Simulation summary

monoclinic MgLiCl$_{2}$Br (001) (P2$_{1}$/m, no. 11) (9.0 Å thick layer) was studied in SG4, where its ionization potential (IP) equals 7.7 eV. Within GAM, rhombohedral KPF$_{6}$ (11$\bar{2}$0) (R$\bar{3}$, no. 148) (11.0 Å thick layer) is found to have an ionization potential (IP) of 9.1 eV. Within HSE06 hybrid DFT, monoclinic AlNaSe$_{2}$ (010) (C2/c, no. 15) (13.2 Å thick layer) is found to have an ionization potential (IP) of 6.6 eV. orthorhombic In$_{3}$P$_{2}$Sb (110) (Cmc2$_{1}$, no. 36) (8.4 Å thick layer) was studied in HSE06 hybrid DFT, where its ionization potential (IP) equals 5.5 eV. Within r2SCAN meta-GGA, a 2D sheet of SiBiTe$_{3}$ is found to have an ionization potential (IP) of 5.5 eV. Within DFT-LDA, trigonal InAg$_{2}$ScO$_{4}$ (11$\bar{2}$0) (P$\bar{3}$m1, no. 164) (8.1 Å thick layer) is found to have an ionization potential (IP) of 5.2 eV. Within HSE06 hybrid DFT, rhombohedral ordered Mg$_{0.25}$Hg$_{0.25}$Zn$_{0.5}$S (11$\bar{2}$0) (R3m, no. 160) (9.8 Å thick layer) is found to have an ionization potential (IP) of 6.3 eV. Within r2SCAN+rVV10, the (001) surface of CaPbO3 (Pnma) (8.5 Å film) is found to have an ionization potential (IP) of 6.3 eV.